* rhombohedral Cr₂Ca₆N₆H [R-3]: r2SCAN volume 14.2 Å³ per atom
* spinel Cr₂CdS₄ [Fd-3m]: r2SCAN bulk modulus 89 GPa